HSE06 hybrid DFT predicts that SnGeTe2 in R-3m has a computed lowest direct bandgap of 0.373 eV.
EAM (force field) gives CoNi2Pd in P3m1 (remark: without LO-TO splitting) a maximum zone-center phonon frequency (no LO-TO splitting) of 291 cm^-1.
DFT (PBEsol) gives germanium dioxide in Pccn ((001) plane strained biaxially by +4.5%) an effective mass of electrons of 0.36 m0.
rSCAN predicts that Y3CCl5 in P-62m (remark: doubtful) has a mh* (harmonic average over directions) of 0.440 m0.
PET-MAD-S 1.6+D3(BJ) (machine-learned potential) gives InAl2NP2 in P3m1 (lattice parameters set to GaAl2NP2 values) a frequency of the lowest Γ-point optical mode (negative values denote imaginary frequencies) of 51.39 cm^-1.
DFT (PBEsol) predicts that K2Sb2Al2O7 in P-3m1 (+1.2% [1-100]/[0001] shear strain) (remark: without LO-TO splitting) has a maximum zone-center phonon frequency (no LO-TO splitting) of 987 cm^-1.
r2SCAN meta-GGA gives ordered Ge0.125Si0.875 in P-43m a VRH shear modulus G of 67.77 GPa, a Hill-averaged Young's modulus of 164.1 GPa, a C11 of 163.6 GPa, a C12 of 59.80 GPa and a C44 of 81.00 GPa.
SevenNet-l3i5 (machine-learned potential) predicts that ordered Ga1.5In0.5O3 in Cm has a volume of 11.9 Å³/atom.
DFT (PBE) gives orthorhombic dinickel germanide ((010) plane strained biaxially by +0.75%) a length of lattice vector a of 5.197 Å, a lattice constant b of 3.809 Å, a lattice parameter c of 7.328 Å, a density of 8.701 g cm⁻³, an average nearest-neighbor distance of 2.392 Å and a shortest Ni–neighbor distance in the first coordination shell of 2.376 Å.
DFT (PBEsol) gives ordered Cd0.875Zn0.125Te in P3m1 a volume of 33.4 Å³/atom.
HSE06@PBE predicts that CsRbTl2Cl6 in F-43m has a computed energy gap of 1.58 eV.
r2SCAN meta-GGA gives calcium sulfate in F-43m (uniaxial [111] strain of -1%) an effective mass of electrons of 0.71 m0.
r2SCAN meta-GGA predicts that TiTaC2 in Pmmn (+3% [001]/[100] shear strain) has a mean density of states in a window of roughly ±0.2 eV centred on EF of 0.286 states/eV per atom, a strain-induced change in total energy of 7.578 meV/atom and a shear stress of 7.500 GPa.
r²SCAN+SOC gives α-tin monoxide a computed lowest direct bandgap of 2.318 eV. Experimentally, it has a smallest direct gap of 2.27 eV.
PBE+D3(BJ) gives cesium magnesium bromide in P6_3/mmc an effective mass of electrons of 0.31 m0.
PBEsol+U predicts that RuVO4 in Cmmm ((001) plane strained biaxially by -0.5%) has a computed energy gap of 0.00 eV.